First-principles data

* Si–Si scission by aqueous HF/CH3COOH in SiH2(SiH3)-SiH3 (Si cluster model), microsolvated by 3 additional H2O, c(preassociated etchant) = 1 mol/L, associative path: B3LYP-D4/C-PCM (remark: this method missed its lab check) rise in G at 25 °C evaluated between the same two points as the ωB97M-V barrier 123.6 kJ/mol
* Si-Si bond cleavage in Si(OH)F2-SiH3 (a cluster model of silicon) by HF in aqueous solution, 3 additional explicit water molecules, 1 M etchant, associative mechanism: B3LYP-D4/C-PCM (remark: this method missed its lab check) rise in G at 25 °C evaluated between the same two points as the ωB97M-V barrier 121.3 kJ/mol
* aqueous cleavage of the Si-O bond of Si(C3H7)(OH)2-OSiH3 (a cluster model of a low-k film or a silane's monolayer) by acid hydrolysis with H3O⁺, 3 additional explicit water molecules, 1 M etchant, associative mechanism: B3LYP-D4/C-PCM (remark: this method missed its lab check; probably too high, as the hydronium must stay beside the bond) rise in G at 25 °C evaluated between the same two points as the ωB97M-V barrier 100.8 kJ/mol
* the aqueous cleavage of the Si-N bond of Si(NH2)2-NH in the ring Si(NH2)2NH(SiH2NH)2 (a cluster model of silicon nitride) by H3PO4, 3 further explicit waters, etchant at 1 mol/L, associative path: B3LYP-D4/C-PCM (remark: this method missed its lab check; ωB97M-V's Si-N barriers are far below those from measured etch rates) rise in G at 25 °C evaluated between the same two points as the ωB97M-V barrier 27.5 kJ/mol
* wet-etch step in which H3PO4 in water breaks the Ga-As bond of the GaAs cluster model Ga(OH)2(H2O)-AsH2, 1 M etchant, 2 more waters treated explicitly, bond from the metal to the incoming group forms first: B3LYP-D4/C-PCM (remark: this method missed its lab check; the metal has fewer neighbors than in many solids, so may react far more easily than its film; the metal may hold too few waters; ωB97M-V's barriers on metals are below measured ones) rise in G at 25 °C evaluated between the same two points as the ωB97M-V barrier 63.0 kJ/mol
* reaction of NH2OH, via its O atom, with the SiO2 cluster model Si(OH)F2-OSiH3 that breaks the Si–O bond in aqueous solution, 3 additional explicit water molecules, 1 M etchant, associative mechanism: B3LYP-D4/C-PCM (remark: this method missed its lab check) rise in G at 25 °C evaluated between the same two points as the ωB97M-V barrier 69.5 kJ/mol
* splitting by F⁻, with water as the solvent, of the Zr–N bond in the Zr(OH)3-NHZr(OH)3 cluster used to model the oxidised surface of a nitride of zirconium, 1 M etchant, 3 more waters treated explicitly, bond from the metal to the incoming group forms first: B3LYP-D4/C-PCM (remark: this method missed its lab check; the metal has fewer neighbors than in many solids, so may react far more easily than its film; the metal may hold too few waters; ωB97M-V's barriers on metals are below measured ones; forms with a further bridge, which can be much lower, were left out) rise in G at 25 °C evaluated between the same two points as the ωB97M-V barrier 56.3 kJ/mol
* the aqueous cleavage of the Si-Si bond of Si(SiH3)(OH)2-SiH3 (a cluster model of silicon) by two HF, 3 further explicit waters, etchant at 1 mol/L, its parts already together, associative path: B3LYP-D4/C-PCM (remark: this method missed its lab check) rise in G at 25 °C evaluated between the same two points as the ωB97M-V barrier 91.2 kJ/mol
* the aqueous cleavage of the Si-N bond of Si(NH2)2F-NHSiH3 (a cluster model of silicon nitride) by acid hydrolysis with H3O⁺, 4 further explicit waters, etchant at 1 mol/L, associative path: B3LYP-D4/C-PCM (remark: this method missed its lab check; probably overstates the barrier, as another protonated group would leave first; ωB97M-V's Si-N barriers are far below those from measured etch rates) rise in G at 25 °C evaluated between the same two points as the ωB97M-V barrier 19.5 kJ/mol
* neutral hydrolysis of the SiH(OH)-Si backbond in water on an edge of the H-capped Si10 cage model of Si(100), 3 additional explicit water molecules, pure water, direct pathway without an adduct: B3LYP-D4/C-PCM (remark: this method missed its lab check) rise in G at 25 °C evaluated between the same two points as the ωB97M-V barrier 80.1 kJ/mol
* silicon nitride wet-etch step in which aqueous HF with HCl breaks the Si-N bond of the model cluster Si(OH)3-NH2, microsolvated by 3 additional H2O, c(preassociated etchant) = 1 mol/L, associative path: B3LYP-D4/C-PCM (remark: this method missed its lab check; ωB97M-V's Si-N barriers are far below those from measured etch rates) rise in G at 25 °C evaluated between the same two points as the ωB97M-V barrier 12.7 kJ/mol
* Ta–N bond-breaking step in wet etching of surface-oxidized tantalum nitride by aqueous HF with H3O⁺ (TaO(OH)2-NHTaO(OH)2 cluster), explicit solvation by 3 extra waters, 1 molar etchant in preassociated form, bond from metal to entering group formed first: B3LYP-D4/C-PCM (remark: this method missed its lab check; the metal has fewer neighbors than in many solids, so may react far more easily than its film; the metal may hold too few waters; ωB97M-V's barriers on metals are below measured ones; forms with a further bridge, which can be much lower, were left out) rise in G at 25 °C evaluated between the same two points as the ωB97M-V barrier 46.7 kJ/mol
* aqueous cleavage of the B-N bond of B(OH)2-NHB(NH2)2 (a cluster model of boron nitride) by HF with H3O⁺, microsolvated by 3 additional H2O, c(preassociated etchant) = 1 mol/L, associative path: B3LYP-D4/C-PCM (remark: this method missed its lab check) rise in G at 25 °C evaluated between the same two points as the ωB97M-V barrier 47.6 kJ/mol
* the aqueous cleavage of the Si-O bond of Si(OSiH3)(OH)2-OSiH3 (a cluster model of SiO2) by water (helped by H3PO4), 3 further explicit waters, etchant at 1 mol/L, associative path: B3LYP-D4/C-PCM (remark: this method missed its lab check) rise in G at 25 °C evaluated between the same two points as the ωB97M-V barrier 86.6 kJ/mol
* H3PO4-assisted Si-O hydrolysis step in aqueous etching of SiO2 (modeled by the Si(OH)3-OSi(OH)F2 cluster), 3 additional explicit water molecules, 1 M etchant, associative mechanism: B3LYP-D4/C-PCM (remark: this method missed its lab check) rise in G at 25 °C evaluated between the same two points as the ωB97M-V barrier 87.9 kJ/mol
* aqueous cleavage of the Si-Si bond of SiH3-SiH3 (a cluster model of silicon) by water (helped by HF), direct mechanism with no adduct intermediate, 3 additional explicit waters, etchant concentration 1 mol/L: B3LYP-D4/C-PCM (remark: this method missed its lab check) rise in G at 25 °C evaluated between the same two points as the ωB97M-V barrier 151.3 kJ/mol